Calculated properties

* orthorhombic SeOF2 (No. 29): HSE06 calculated bandgap 5.54 eV
* trigonal Tl2AgInSb2Te2Se4 (No. 164): HSE06 calculated bandgap 0.56 eV
* tetragonal Be2PoTe (No. 115): HSE06 calculated bandgap 2.07 eV
* monoclinic Y2AlTeSeBr5 (No. 5): r2SCAN calculated bandgap 2.98 eV
* tetragonal BaSr2O2(O2) (No. 139): HSE06 calculated bandgap 3.47 eV
* LiMg2GaTe4 (I-42m): HSE06 calculated bandgap 2.67 eV
* Ge3Ir2S3 (R-3): TASK calculated bandgap 0.55 eV
* CeMgSbN (P4/nmm): HSE06 calculated bandgap 0.77 eV